First-principles data

HISS gives an O vacancy with added 2 H near the interface of amorphous SiO$_2$ on amorphous InGaZnO$_4$ (model 2) (a-InGaZnO$_4$ side of interface 1, d = 1.2 Å) (remark: one site in one model; one charge is only metastable; the glass itself may hold the carrier; the passivant doesn't stay bonded at the defect; the defect moves or rebonds away from this site; includes a wider rearrangement of the stack; an unsure charge correction; the same calculation in HSE06 missed its lab check) a (+4/+2) charge transition level above the VBM of amorphous InGaZnO$_4$ of 3.92 eV.

HISS gives substitutional aluminum (Al_Ga) with additional fluorine near the a-Al$_2$O$_3$/a-InGaZnO$_4$ heterointerface (a-InGaZnO$_4$ side of interface 1, d = 0.4 Å) (remark: one site in one model; a metastable level in HSE06; the glass itself may hold the carrier; includes a wider rearrangement of the stack; the same calculation in HSE06 missed its lab check) a (+2/+1) charge transition level above the VBM of amorphous InGaZnO$_4$ of 2.92 eV and a (+1/0) charge transition level above the VBM of amorphous InGaZnO$_4$ of 2.59 eV.